DFT results

According to ωB97X-D3(BJ), gaseous SnCl4(OMe2) (name: tetrachloro(dimethyl ether)tin) has a max. bond angle Cl-Sn-O of 177 deg.